First-principles data

Crystal & Symmetry & Method & Result \\
\hline
Mn3Co4Ge & I4/mmm & GGA-PBEsol & electron-phonon resistivity at 300 K along the direction of highest conductivity 40.78 micro-ohm cm; average phonon-limited current spin polarization 100 %; magnitude of the average transport spin polarization (electron–phonon scattering only) 100 %; maximum spin polarization of the phonon-limited current over all directions 100 % \\
Y3Zr2N4 & C2/m & GGA-PBEsol & electron-phonon resistivity at 300 K along the direction of highest conductivity 36.22 micro-ohm cm; resistivity anisotropy ρ_max/ρ_min 1.64; phonon contribution to the electrical resistivity at 77 K (Ziman formula) 3.53 micro-ohm cm; relative temperature coefficient of the electron-phonon resistivity, d(ln ρ)/dT, at 300 K 0.438 % per K; τ_Drude(300 K) 13.0 fs; PBEsol plasma energy 2.88 eV \\
SrPdIn4 & Cmcm & r²SCAN & electron-phonon resistivity at 300 K along the direction of highest conductivity 14.47 micro-ohm cm \\
Ba5Mg4Zn4 & I4/m & r²SCAN & electron-phonon resistivity at 300 K along the direction of highest conductivity 88.16 micro-ohm cm \\
FeCo3Ge & R3m & GGA-PBEsol & electron-phonon resistivity at 300 K along the direction of highest conductivity 7.77 micro-ohm cm; average phonon-limited current spin polarization 90 %; magnitude of the average transport spin polarization (electron–phonon scattering only) 90 %; maximum spin polarization of the phonon-limited current over all directions 93 % \\
Y4Al2O & I4/mmm & GGA-PBEsol & electron-phonon resistivity at 300 K along the direction of highest conductivity 78.81 micro-ohm cm; resistivity anisotropy ρ_max/ρ_min 1.18; phonon contribution to the electrical resistivity at 77 K (Ziman formula) 15.20 micro-ohm cm; relative temperature coefficient of the electron-phonon resistivity, d(ln ρ)/dT, at 300 K 0.359 % per K; τ_Drude(300 K) 11.8 fs; PBEsol plasma energy 2.17 eV \\
Li3Pd4Sn11 & Amm2 & r²SCAN & electron-phonon resistivity at 300 K along the direction of highest conductivity 36.09 micro-ohm cm \\
Mg2Pd7Hg3 & I4/mmm & r²SCAN & electron-phonon resistivity at 300 K along the direction of highest conductivity 9.96 micro-ohm cm \\